Calculated properties

formula  symmetry  theory  remark  bulk modulus K [GPa]
tetragonal Mg2NiCu  P4/mmm  PBEsol  -  86
tetragonal Zn4SSe2Te  I-4  r²SCAN  -  63
CsK2LiCl4  Cmmm  HISS+SOC  -  19
Hf3Zr3As3PN2  Cm  PBEsol  -  166
tetragonal Sc2PS  P4/mmm  LDA  -  115
tetragonal Na2InGaTe4  I-42m  PET-OMat-S (machine-learned potential)  -  23
Sr2AuSb  P4/mmm  GAM  -  30
trigonal YAgSe2  P3m1  PET-MAD-S 1.6+D3(BJ) (machine-learned potential)  -  57
tetragonal KNaOsO4  I-4  MACE-MPA-0 (machine-learned potential)  doubtful: it relaxed to a cell whose proportions differ from the given one's by over 8%  7
triclinic Fr2AgAu5S4  P-1  PET-MAD-S 1.6 (machine-learned potential)  doubtful: it relaxed to a cell whose proportions differ from the given one's by over 8%  11
cubic Nb2CrRu  Fm-3m  PBEsol  -  246
orthorhombic Ba5CaSr3Mg3  Cmm2  PET-MAD-S 1.6 (machine-learned potential)  -  11
HgGaBr  P3m1  rev-vdW-DF2  -  16
monoclinic Ag2Al2STeSe2  C2  PET-OMAD-S (machine-learned potential)  -  57
rhombohedral LiScSe2  R-3m  PET-OMAD-S (machine-learned potential)  -  47
Rb2InAlS4  P2/m  PBEsol  -  52
tetragonal TaW4  I4/mmm  PBEsol  -  300
orthorhombic Y2OS2  Ibam  PBEsol  -  99
hexagonal CaCdSi  P63/mmc  PET-OMat-S (machine-learned potential)  -  48
InAl3S4  P63mc  rVV10  -  35
MgCaTe2  P4/mmm  vdW-DF3-opt1  -  45
monoclinic Sr2Ca2Pb2P2BiSb  Cm  PBEsol  -  34
GeSi2C2Sn  P3m1  PET-MAD-S 1.6 (machine-learned potential)  -  125
tetragonal HgZrPd  P4/nmm  SevenNet-l3i5 (machine-learned potential)  -  67
hexagonal K3BO3  P63/m  MACE-MPA-0+D3(BJ) (machine-learned potential)  -  20
orthorhombic ScPdIn  Cmcm  PBEsol  -  107
rhombohedral AuInO2  R-3m  HSE06  -  140
orthorhombic Cd6S5Se  Pmm2  Stillinger-Weber (force field)  -  60
rhombohedral K2RbBiF6  R3  vdW-DF-cx  -  33
rhombohedral Sr2IrZn  R3m  PBEsol  -  26
hexagonal Sr2Si3Al  P-6m2  MACE-MPA-0 (machine-learned potential)  -  54
monoclinic Au2Ag5  C2/m  EAM (force field)  -  111